DFT results

HfGeSi4N8 (space group I-4, #82), +1.5% strain along [001], no Poisson relaxation | PBE (remark: doubtful) | hole mass (harmonic mean over directions) 2.460 m_e